Calculated properties

r2SCAN+rVV10 predicts that BaLaInSe₄ (space group P2₁) has a volume per atom of 30.8 Å^3/atom.
r²SCAN predicts that BeSi₃B₂₁P₃ (space group Pm) has an enthalpy of formation of -0.17 eV atom⁻¹.
r²SCAN gives La₈LuSc₅Al₂O₂₄ (space group P1̄) an optical dielectric constant calculated with r2SCAN of 4.55.
r²SCAN predicts that MgBeSiO₄ (space group Pnma) has an ε_s of 7.3.